Calculated properties

Calculations on one impact of a neutral 5 eV O atom on restructured amorphous Si₃N₄ with fluorine and NH (normal incidence, aimed 0.1 Å from the highest Si atom, on a line passing 0.69 Å from an F 0.6 Å above the top and 0.10 Å from an Si 0.8 Å below the top, slab at 0 K, at the moment of greatest force on the projectile) with r2SCAN molecular dynamics (remark: one trajectory, not a mean; a learned potential made the glass) yield a force F exerted on the projectile of 12.6 eV/Å, a distance from the impinging particle to its closest nitrogen neighbor of 1.24 Å and an instantaneous penetration depth of the projectile from the topmost host atom (negative above it) of -0.09 Å.
Calculations on one impact of a neutral 25 eV Ar atom on monolayer of WS2 (incident along the normal, on a line that passes 1.08 Å from S at the top and 1.12 Å from W 1.6 Å below the top, slab at 0 K, at the moment of the greatest force on the projectile) with r2SCAN molecular dynamics (remark: one trajectory, not a mean) yield a force F exerted on the projectile of 19.9 eV/Å, a distance from the impinging particle to its closest sulfur neighbor of 1.76 Å, an instantaneous penetration depth of the projectile from the topmost host atom (negative above it) of -1.00 Å and a kinetic energy of the projectile of 11.52 eV.
Calculations on one impact of a neutral 25 eV H atom on bare TiN(100) (incident along the normal, on a line that passes 1.08 Å from N at the top and 1.12 Å from Ti 0.2 Å below the top, slab at 0 K, at the moment of the greatest force on the projectile) with r2SCAN molecular dynamics (remark: one trajectory, not a mean; leaves out the loss to the electrons, which may be larger) yield a force F exerted on the projectile of 130.3 eV/Å and a distance from the impinging particle to its closest nitrogen neighbor of 0.54 Å.